Calculated properties

PBEsol gives a nearest-neighbor Mg$_{Be}$–V$_{Be}$ pair in α-BeO (lowest-energy state along the hop path) (remark: a rival form or path lies close; not checked against measurements) a relaxation volume for q = -2, E$_F$ at the VBM of 13.5 Å^3 and a relaxation volume ΔV$_{rel}$ of the -2 charge state, Fermi energy at the conduction band edge of -1.9 Å^3.